Computed values

a Ge dangling bond (backed by two Si and one Ge) near the interface of SiO2 on relaxed Si0.25Ge0.75(001), 0.9 Å into the Si0.25Ge0.75 from interface 1, total charge 0, reaction: among the atoms of Ge• + HCl, a step that breaks Cl-H and forms Ge-H and Si-Cl
functional: LC-ωPBE
remark: one path at one site in one model; only one step of a longer route, starting from an intermediate; not checked against measurements
energy of the initial state relative to the neutral dangling bond alone and HCl in the gas: 0.31 eV

interfacial Ge dangling bond (Si₂Ge back-bonds) at SiO2 on unstrained Si0.5Ge0.5(001), 0.9 Å into the Si0.5Ge0.5 from interface 1, total charge 0, reaction: Ge• + HCl → Ge-Cl + H
functional: HISS
remark: one path at one site in one model; the released atom ends up bonded, not free; an end point may not be fully relaxed; the path dips below its start; not checked against measurements
energy of the initial state relative to the neutral dangling bond alone and HCl in the gas: 0.99 eV